| formula | space group | case | theory | band gap calculated with the PBEsol functional [eV] |
|---|---|---|---|---|
| CsPbAsO₄ | Pnma | compare: structure | GGA-PBEsol | 3.54 |